Computed values

formula & space group & functional & result \\
\hline
Sc2HfVO6 & R3 & HSE & sizes of the largest moments within atomic spheres (V) 2.23 μB \\
LuRbTe4 & P4/nbm & r2SCAN+rVV10 & electrons per atom (filled shells, Rb 4p) 6.0; band centre from the valence band top (filled shells, Rb 4p) -12.12 eV; electrons per atom (filled shells, Lu 5d) 2.0; electrons per atom (filled shells, Lu 4f) 14; band centre from the valence band top (filled shells, Lu 4f) -5.87 eV; electrons per atom (filled shells, Te 5s) 1.8 \\
SnRhZr & P-62m & r²SCAN & interband ε2 (3 eV) 19; interband ε2 (5 eV) 9.3 \\
Fe7(AsO4)6 & P-1 & r2SCAN+U shifted to the HSE06 gap & refractive index at 589 nm (at 39° from a) 1.97; refractive index at 589 nm (at 15° from b) 2.02; refractive index at 589 nm (at 33° from c) 2.04 \\